Simulation summary

formula & symmetry & case & functional & remark & result \\
\hline
Sb at an Ru site in a-Ru37Ta37N26 & - & mean over sites & r2SCAN meta-GGA & not checked against measurements; a learned potential made the glass; only 2 sites gave a value & substitution energy (against bulk Sb and bulk Ru) 0.60 eV \\
Pt(MeCp)Me3 adsorbed on bare RuAl(110) & - & coverage 1.00 per nm², intact & r2SCAN+rVV10 & partly dissociated, with a bond stretched by over 18%; at best metastable, as a reacted form is lower in r2SCAN+rVV10 & work function change on adsorption -0.80 eV \\
amorphous In-Ga-Zn-O (In:Ga:Zn = 1:3:6) & - & In atom (bonded to 5 O; 2.86 Å from the defect) at an O vacancy (charge +2; the missing O was bonded to 3 In and 1 Zn; nearest metals Zn at 2.4 Å, In at 2.4 Å, In at 2.5 Å, In at 2.7 Å and In at 2.9 Å) & HSE06 on r2SCAN geometries & such values missed their lab check, which had only other elements; a learned potential made the glass; includes a lasting rearrangement of the glass & quadrupole coupling C_Q of ¹¹⁵In 96 MHz \\
amorphous In-Ga-Zn-O (In:Ga:Zn = 1:4:1) & - & O atom (bonded to 3 Ga; 2.10 Å from the defect) at an O vacancy holding one H (charge -1; as H on metal; the missing O was bonded to 3 Ga; nearest metals Ga at 1.7 Å, Ga at 1.7 Å, Ga at 1.7 Å, Ga at 3.5 Å and Ga at 3.7 Å) & HSE06 on r2SCAN geometries & such values missed their lab check; a learned potential made the glass; metals trap two of the electrons, and in HSE06 such forms are almost never as stable as charge +1 & quadrupole coupling C_Q of ¹⁷O 6.48 MHz \\
amorphous In-Ga-Zn-O (In:Ga:Zn = 2:1:2) & - & In atom (bonded to 5 O; 2.68 Å from the defect) at interstitial H (charge +1; as a hydroxyl; nearest metals Zn at 2.3 Å, Ga at 2.5 Å, Zn at 2.5 Å, In at 2.7 Å and Ga at 2.9 Å) & r2SCAN meta-GGA & such values missed their lab check, which had only other elements; a learned potential made the glass & quadrupole coupling C_Q of ¹¹⁵In -156 MHz; field-gradient asymmetry η 0.79 \\
O interstitial near the amorphous HfO2/monolayer MoS2 interface & - & 3.7 Å into the amorphous HfO2 from interface 2, bonded to 1 Hf + 1 O at charge +1, bonded to 3 Hf at charge -2 & TASK & one site in one model; the defect moves or rebonds away from this site; its depth differs with its charge; the same calculation in HSE06 missed its lab check & transition level above valence band of monolayer MoS2 (0/-2) 1.03 eV \\
hydroxylated α-Al2O3(0001) termination with 15.3 μ-OH/nm² & - & Cl atom (in Cl4Si2; bonded to Si) of the adsorbed product of the step O-H* + O-Si(SiCl3)Cl2* → (O)2Si(SiCl3)Cl* + HCl (earlier: Si2Cl6 binds at O-H and loses Cl as HCl; SiCl3 = trichlorosilyl), coverage 0.73 per nm² & r2SCAN ΔSCF on r2SCAN+rVV10 geometries & its lab check passed, but had no case like this; the product may have lower forms & core-level Cl 2p3/2 binding energy (from the vacuum level of the adsorbate-free surface, calibrated to one measured line) 203.57 eV \\
zircon-type ZrSiO4 & - & interstitial N (N_i) diffusion, path: the lowest for long-range travel, charge -3 & r2SCAN meta-GGA & not checked against measurements & migration barrier 1.61 eV \\
amorphous In-Zn oxide (In:Zn = 5:1) & - & In atom (with a share of the trapped electrons; neighbours O at 2.13, 2.13, 2.23 and 2.33 Å; nearest metal In at 2.85 Å; 3.5 Å from the defect) at interstitial H (charge -1; as a hydroxyl; nearest metals Zn at 2.5 Å, In at 2.6 Å, In at 2.9 Å, In at 2.9 Å and In at 3.0 Å) & HSE06 on r2SCAN geometries & such values missed their lab check, which had only other elements; a learned potential made the glass; it may ionize in a larger cell; metals trap two of the electrons, and in HSE06 such forms are almost never as stable as charge +1; the sign means little, as η is near 1 & quadrupole coupling C_Q of ¹¹⁵In -241 MHz; field-gradient asymmetry η 0.93 \\
Ru(EtCp)2 adsorbed on bare GaN(10-10) & - & coverage 0.55 per nm², intact & ωB97M-V//r2SCAN+rVV10 & not checked against measurements; partly dissociated, with a bond stretched by over 18% & adsorption energy (negative if bound) -1.97 eV \\
CH2CH2I adsorbed on Mo(110) precovered with 1.1 PhMe per nm² & - & 1.75 nm² cell & rev-vdW-DF2 & an adsorbed state may be short-lived & net Bader charge on the adsorbate -0.66 e; work function change on adsorption 0.08 eV; highest harmonic wavenumber of the adsorbate 3035 cm-1 \\
F_O defect in amorphous InGaZnO4 & - & at an O site originally bonded to Zn at 1.91 Å, In at 2.09 Å, In at 2.18 Å, In at 2.27 Å & HISS & a learned potential made the glass; not checked against measurements; one site in one model & Fermi level, counted upwards from the conduction band minimum, at which the ion takes two electrons and parts into a neutral O vacancy and a distant ion (charge +1) -0.10 eV \\
SiH3N(CH3)2 on Si-terminated TaSi2(10-12) with 7.9 preadsorbed CH3 per nm² & - & 1.53 nm² cell & optB88-vdW//rev-vdW-DF2 & the same calculation in rev-vdW-DF2 missed its lab check on clean surfaces; the surface itself rearranges; an adsorbed state may be short-lived; it may split as it lands; the layer has a lower arrangement that the search missed; it binds differently on the clean surface & change in adsorption energy from the clean surface (positive if weaker) 0.85 eV \\
rutile germania & P42/mnm & N at the O position paired with N at the O position, charge +1, spin 1/2, about C1 symmetry, nucleus: N with 1 N at 1.44 Å and 3 Ge at 1.92 to 2.08 Å, part of the defect, 1.44 Å from the atom with the most spin & r2SCAN on HSE06 geometries & this charge is never the stable one & quadrupole coupling eQVzz/h of ¹⁴N 4.54 MHz; net spin on the atom (in its Voronoi cell) 0.104 electrons \\
amorphous-phase Ga2O3 & - & O atom (bonded to 3 Ga; 2.92 Å from the defect) at interstitial H (charge +1; as a hydroxyl; nearest metals Ga at 2.4 Å, Ga at 2.5 Å, Ga at 3.0 Å, Ga at 3.1 Å and Ga at 3.2 Å) & r2SCAN meta-GGA & such values missed their lab check; a learned potential made the glass & quadrupole coupling C_Q of ¹⁷O 4.33 MHz; field-gradient asymmetry η 0.38 \\
SiH2I adsorbed on the Ni/Si-terminated (111) surface of NiSi precovered with Ni at 7.8 nm⁻² & - & 1.16 nm² cell & rev-vdW-DF2 & a bond is so stretched that an adsorbate may be little more than its pieces & net Bader charge on the adsorbate 0.05 e; work function change on adsorption 0.08 eV; highest harmonic wavenumber of the adsorbate 2119 cm-1 \\
alpha-quartz silica & P3221 & Zr at the Si position paired with the O self-interstitial, charge -1, spin 1/2, about C1 symmetry, nucleus: Zr with 5 O at 1.95 to 2.06 Å, part of the defect, 2.06 Å from the atom with the most spin & r2SCAN on HSE06 geometries & the isotropic part is numerically unsure by about 3 MHz; the isotropic part lacks core polarization; in a test radical the isotropic part was over 25% off the all-electron value & isotropic ⁹¹Zr hyperfine coupling a 21.6 MHz \\
GaAs (gallium arsenide) & - & O at the As position paired with a missing Ga atom, net spin 1 μB at charge -1 and 0 μB at charge -2 & HISS & such values missed their lab check & emission width at 0 K (electron capture at charge -1) 0.18 eV; emission width at 0 K (hole capture at charge -2) 0.09 eV \\
step CH3OH* → CH3O* + H* on DMPD-precovered Ru(0001) (1.3 DMPD/nm²) & - & 1.59 nm² cell, dmpd: 2,4-dimethylpentadienyl & r2SCAN+rVV10//rev-vdW-DF2 & the same calculation in rev-vdW-DF2 missed its lab check on clean surfaces' barriers & activation barrier from the adsorbed reactant 0.65 eV; reverse activation barrier from the separately adsorbed products 1.34 eV \\
monoclinic hafnia & - & F at the O position paired with In at the Hf position, charge -1, spin 1/2, on the O site with 3 Hf at a mean 2.08 Å, about C1 symmetry, nucleus: O with 3 Hf at 2.11 to 2.20 Å and 1 In at 2.29 Å, 2.29 Å from the atom with the most spin & r2SCAN on HSE06 geometries & this charge is never the stable one & quadrupole coupling eQVzz/h of ¹⁷O 0.64 MHz; net spin on the atom (in its Voronoi cell) 0.033 electrons \\
Si vacancy defect near the (001) Si/Al2O3 interface & - & 1.8 Å into the Si from interface 2, the lower (001) face of Si against Al2O3, at a site bonded to 4 Si & HSE06 hybrid DFT & one site in one model; a nearby site is lower; a lower state of another sort isn't counted; the defect moves or rebonds away from this site; includes a wider rearrangement of the stack; the carrier is trapped on other atoms nearby; this method missed its lab check & effective correlation energy U (charge 0) 1.91 eV; effective correlation energy U (charge -1) 0.03 eV \\
wet-etch step in which aqueous H3O⁺ cleaves the Si-Si bond of the Si cluster model SiH2F-SiH3 by acid hydrolysis & - & 3 further explicit waters, etchant at 1 mol/L, associative path & ωB97M-V/SMD//B3LYP-D4 & this method missed its lab check; probably too high, as the hydronium must stay beside the bond & Gibbs energy barrier at 25 °C (largest rise from the reactants or any minimum reached first) 154.5 kJ/mol; log10 of the Eyring rate per bond in s⁻¹ (25 °C, 1 mol/L of etchant) -14.3; log10 of the second-order Eyring rate constant per bond in L mol⁻¹ s⁻¹ (25 °C, dilute limit) -14.3 \\
reaction [CH3][N]1[Si]2[N]([CH3])[C]12[CH3]* → cyclo[C(CH3)(NCH3)N(CH3)Si]* on Co(0001) & - & - & rev-vdW-DF2 & this method missed its lab check; further bonds break past the saddle; the top lies below the separated reactants or products & activation barrier from the adsorbed reactant 0.53 eV \\
germanium-doped AlAs (F-43m) with a dopant concentration of 3.4×10²⁰ atoms/cm³ (1.56% of the aluminum replaced) & - & periodic array of neutral dopants, at the undoped r2SCAN lattice, no spin-orbit coupling & TASK on r2SCAN geometries & not checked against measurements & share of the conduction band edge on Ge 2.4 %; spin splitting of the conduction band edge (minority minus majority) 0.017 eV \\
the aqueous equilibrium [Sn(C2H3N3)(H2O)3]²⁺ + C2H3N3 ⇌ [Sn(C2H3N3)2(H2O)3]²⁺ & - & ligand, in any protonation state: 1,2,4-triazole & DLPNO-CCSD(T)/CBS//B3LYP-D4 plus ωB97M-V/SMD solvation with no outer waters & the same calculation in ωB97M-V/SMD missed its lab check; the method's mean absolute error on like measurements is 9.5 log units & log10 of the binding constant at 25 °C -1.4 \\
Al at the Σ7 (321)[-111] symmetric tilt grain boundary in fcc Ir & - & substituting for Ir 1.4 Å from the boundary plane, one solute atom per 0.83 nm² & r2SCAN meta-GGA & this method missed its lab check & segregation energy from a substitutional site in bulk Ir (negative if bound) 0.12 eV \\
amorphous In-Ga-Zn-O (In:Ga:Zn = 3:2:1) & - & O atom (bonded to 2 In, 1 Ga and 1 Zn; 3.98 Å from the defect) at interstitial H (charge +1; as a hydroxyl; nearest metals In at 2.4 Å, In at 2.6 Å, Ga at 3.0 Å, In at 3.1 Å and In at 3.3 Å) & r2SCAN meta-GGA & such values missed their lab check; a learned potential made the glass & quadrupole coupling C_Q of ¹⁷O 2.89 MHz; field-gradient asymmetry η 0.45 \\
gas-phase ligand exchange NbH3Cp2 + Zn(C2H5)2 → NbH2(C2H5)Cp2 + ZnH(C2H5) & - & - & r2SCAN-D4//ωB97X-D3(BJ) & not checked against measurements & activation enthalpy at 298 K (from separated reactants, singlet path) 114.8 kJ/mol \\
In-Ga-O in the amorphous phase (In:Ga at. ratio 3:1) & - & In atom (bonded to 4 O at 2.03 to 2.08 Å), defect-free, quenched sample 7 & r2SCAN with semicore states & such values missed their lab check, which had only other elements; a learned potential made the glass & quadrupole coupling C_Q of ¹¹⁵In -260 MHz \\
Ga-Zn-O in the amorphous phase (Ga:Zn at. ratio 5:1) & - & O atom (bonded to 3 Ga; 3.23 Å from the defect) at an O vacancy with one H 2.2 Å away (charge -1; as H on metal; the missing O was bonded to 2 Ga and 1 Zn; the metals nearest to the vacant site are Ga at 1.6 Å, Ga at 1.7 Å, Zn at 2.4 Å, Ga at 3.0 Å and Ga at 3.1 Å) & HSE06 on r2SCAN geometries & such values missed their lab check; a learned potential made the glass; metals trap two of the electrons & quadrupole coupling C_Q of ¹⁷O 5.57 MHz \\
O-deficient perovskite BaTiO3 with 1 O-site vacancy and 2 O-site N per 8 f.u. & - & lowest arrangement found, stress-free, space group P1, pseudocubic axes a ≤ b ≤ c & PBEsol on r2SCAN+rVV10 geometries & this method missed its lab check & optical permittivity along a 6.24; optical permittivity along b 6.16; optical permittivity along c 5.95 \\
cubic Y2O3 & Ia-3 & Ca on Y's site next to Zr on Y's site, charge +1, spin 1/2, on the Y site with 6 O at a mean 2.28 Å and the Y site with 6 O at a mean 2.28 Å, about C1 symmetry, nucleus: O with 3 Y at 2.24 to 2.29 Å and 1 Ca at 2.35 Å, 2.95 Å from the atom with the most spin & HSE06 hybrid DFT & - & isotropic ¹⁷O hyperfine coupling a -2.70 MHz; axial ¹⁷O hyperfine coupling b (A∥ = a + 2b) -4.36 MHz; quadrupole coupling eQVzz/h of ¹⁷O 0.81 MHz; field-gradient asymmetry η 0.77; net spin on the atom (in its Voronoi cell) 0.024 electrons; net s spin on the atom (in its PAW sphere) 0.001 electrons \\